Within DD-PBE0, diffusion of the B interstitial or interstitialcy along the Σ5 (210)[001] symmetric tilt grain boundary in diamond-cubic Si (charge 0) (remark: not checked against measurements; its electronic state is unsure; a filled level lies in the conduction band, so the defect's own charge may not be the cell's) is found to have a lowest-direction migration energy relative to bulk of 0.63 eV and a migration barrier in the easiest direction minus the bulk's, plus the segregation energy of -0.40 eV.